a-Si0.63Mg0.37Ox by r2SCAN+rVV10 (remark: a learned potential made the glass) -> ρ 2.602 g/cm3, elastic modulus (E) 85.2 GPa, average cation CN 4.24, mean bond length 1.787 Å, energy of formation ΔEf -2.97 eV/atom
amorphous silicon aluminum oxynitride (Si0.82Al0.18O0.244N1.111) by r2SCAN+rVV10 (remark: a learned potential made the glass) -> ρ 3.029 g/cm3, elastic modulus (E) 230 GPa, average cation CN 4.07, mean bond length 1.756 Å, energy of formation ΔEf -1.41 eV/atom
a-Ti0.81Bi0.19Ox by r2SCAN+rVV10 (remark: a learned potential made the glass) -> ρ 5.085 g/cm3, elastic modulus (E) 116 GPa, average cation CN 5.77, mean bond length 2.022 Å, energy of formation ΔEf -3.00 eV/atom
amorphous Hf oxynitride with 33% N by r2SCAN+rVV10 (remark: a learned potential made the glass) -> ρ 10.03 g/cm3, elastic modulus (E) 162 GPa, average cation CN 6.12, mean bond length 2.133 Å, energy of formation ΔEf -3.03 eV/atom
a-La0.78Sc0.14Zr0.08Ox by r2SCAN+rVV10 (remark: a learned potential made the glass) -> ρ 5.970 g/cm3, elastic modulus (E) 91.0 GPa, average cation CN 6.37, mean bond length 2.393 Å, energy of formation ΔEf -3.70 eV/atom
a-Ti0.7Bi0.3Ox by r2SCAN+rVV10 (remark: a learned potential made the glass) -> ρ 5.693 g/cm3, elastic modulus (E) 90.0 GPa, average cation CN 5.73, mean bond length 2.065 Å, energy of formation ΔEf -2.80 eV/atom
amorphous Si69B31 oxynitride with 58% N by r2SCAN+rVV10 (remark: a learned potential made the glass) -> ρ 2.547 g/cm3, elastic modulus (E) 144 GPa, average cation CN 3.68, mean bond length 1.634 Å, energy of formation ΔEf -1.68 eV/atom
amorphous Co64B15Fe12Zr9 by r2SCAN (remark: a learned potential made the glass) -> ρ 8.058 g/cm3, average CN 12.1, mean bond length 2.506 Å, energy of formation ΔEf -0.0298 eV/atom
amorphous lanthanum silicon tantalum oxynitride (La0.5Si0.37Ta0.13O1.32N0.33) by a learned potential -> ρ 5.487 g/cm3, atomic number density 67.82 atoms/nm³, average cation coordination 5.833
amorphous Ge33Si15Ga12S40 by a learned potential -> ρ 3.372 g/cm3, atomic number density 41.13 atoms/nm³, mean coordination number (MCN) 3.267
a-Ti0.74Bi0.26Ox by r2SCAN+rVV10 (remark: a learned potential made the glass) -> ρ 5.444 g/cm3, elastic modulus (E) 92.2 GPa, average cation CN 5.70, mean bond length 2.051 Å, energy of formation ΔEf -2.88 eV/atom
a-S0.58Si0.27Ag0.15 by r2SCAN+rVV10 (remark: a learned potential made the glass) -> ρ 3.136 g/cm3, elastic modulus (E) 33.0 GPa, average CN 3.22, mean bond length 2.314 Å, energy of formation ΔEf -0.485 eV/atom
W0.71B0.29 metallic glass by r2SCAN (remark: a learned potential made the glass) -> ρ 16.70 g/cm3, average CN 12.0, mean bond length 2.674 Å, energy of formation ΔEf 0.108 eV/atom
amorphous Zn68Ga24In8 oxide by r2SCAN+rVV10 (remark: a learned potential made the glass) -> ρ 5.552 g/cm3, elastic modulus (E) 94.2 GPa, average cation CN 4.28, mean bond length 1.974 Å, energy of formation ΔEf -1.69 eV/atom
a-S0.5Ge0.35Ga0.15 by a learned potential -> ρ 3.591 g/cm3, atomic number density 41.66 atoms/nm³, mean coordination number (MCN) 3.10
amorphous silicon oxynitride (SiO1.106N0.596) by r2SCAN+rVV10 (remark: a learned potential made the glass) -> ρ 2.569 g/cm3, elastic modulus (E) 127 GPa, average cation CN 3.99, mean bond length 1.674 Å, energy of formation ΔEf -2.18 eV/atom
amorphous Si75Al25 oxide by r2SCAN+rVV10 (remark: a learned potential made the glass) -> ρ 2.300 g/cm3, elastic modulus (E) 70.9 GPa, average cation CN 4.00, mean bond length 1.648 Å, energy of formation ΔEf -2.99 eV/atom
amorphous germanium-arsenic-tellurium (20 at.% Ge, 30 at.% As and 50 at.% Te) by r2SCAN+rVV10 (remark: a learned potential made the glass) -> ρ 5.283 g/cm3, elastic modulus (E) 23.1 GPa, average CN 2.73, mean bond length 2.609 Å, energy of formation ΔEf 0.0764 eV/atom
a-Te0.45Se0.35Ge0.2 by r2SCAN+rVV10 (remark: a learned potential made the glass) -> ρ 4.938 g/cm3, elastic modulus (E) 17.6 GPa, average CN 2.47, mean bond length 2.555 Å, energy of formation ΔEf -0.0429 eV/atom
a-Se0.85Sn0.15 by r2SCAN+rVV10 (remark: a learned potential made the glass) -> ρ 4.492 g/cm3, elastic modulus (E) 13.2 GPa, average CN 2.32, mean bond length 2.472 Å, energy of formation ΔEf -0.0771 eV/atom
a-Si0.63B0.23Al0.14Ox by r2SCAN+rVV10 (remark: a learned potential made the glass) -> ρ 2.244 g/cm3, elastic modulus (E) 59.4 GPa, average cation CN 3.76, mean bond length 1.589 Å, energy of formation ΔEf -2.89 eV/atom
amorphous silicon boron calcium oxynitride (Si0.71B0.21Ca0.08O1.32N0.33) by r2SCAN+rVV10 (remark: a learned potential made the glass) -> ρ 2.332 g/cm3, elastic modulus (E) 74.1 GPa, average cation CN 3.92, mean bond length 1.702 Å, energy of formation ΔEf -2.48 eV/atom
a-Se0.4Te0.23S0.2As0.17 by r2SCAN+rVV10 (remark: a learned potential made the glass) -> ρ 4.401 g/cm3, elastic modulus (E) 15.1 GPa, average CN 2.20, mean bond length 2.447 Å, energy of formation ΔEf 0.0481 eV/atom
a-Te0.62Ga0.26Ge0.12 by r2SCAN+rVV10 (remark: a learned potential made the glass) -> ρ 5.327 g/cm3, elastic modulus (E) 25.2 GPa, average CN 3.03, mean bond length 2.669 Å, energy of formation ΔEf -0.176 eV/atom
a-Ge0.5S0.35P0.15 by r2SCAN+rVV10 (remark: a learned potential made the glass) -> ρ 3.770 g/cm3, elastic modulus (E) 44.3 GPa, average CN 3.16, mean bond length 2.373 Å, energy of formation ΔEf -0.0535 eV/atom
a-Bi0.5Ta0.34Zr0.16Ox by r2SCAN+rVV10 (remark: a learned potential made the glass) -> ρ 7.942 g/cm3, elastic modulus (E) 68.7 GPa, average cation CN 5.81, mean bond length 2.178 Å, energy of formation ΔEf -2.42 eV/atom
a-Si0.5B0.26P0.24Ox by r2SCAN+rVV10 (remark: a learned potential made the glass) -> ρ 2.277 g/cm3, elastic modulus (E) 56.1 GPa, average cation CN 3.82, mean bond length 1.546 Å, energy of formation ΔEf -2.67 eV/atom
a-Te0.88As0.12 by r2SCAN+rVV10 (remark: a learned potential made the glass) -> ρ 5.657 g/cm3, elastic modulus (E) 18.8 GPa, average CN 2.32, mean bond length 2.791 Å, energy of formation ΔEf 0.127 eV/atom
a-Zn0.44Ge0.3W0.2Sn0.06Ox by r2SCAN+rVV10 (remark: a learned potential made the glass) -> ρ 5.503 g/cm3, elastic modulus (E) 61.6 GPa, average cation CN 4.56, mean bond length 1.897 Å, energy of formation ΔEf -1.84 eV/atom
amorphous hafnium aluminum oxynitride (Hf0.91Al0.09O0.782N0.782) by r2SCAN+rVV10 (remark: a learned potential made the glass) -> ρ 9.685 g/cm3, elastic modulus (E) 171 GPa, average cation CN 5.84, mean bond length 2.123 Å, energy of formation ΔEf -2.64 eV/atom
Zr0.56P0.25Ir0.14Si0.05 metallic glass by r2SCAN (remark: a learned potential made the glass) -> ρ 7.639 g/cm3, energy of formation ΔEf -0.969 eV/atom
amorphous Cu50B21Mo18Ti11 by r2SCAN (remark: a learned potential made the glass) -> ρ 7.926 g/cm3, mean bond length 2.543 Å, energy of formation ΔEf 0.0213 eV/atom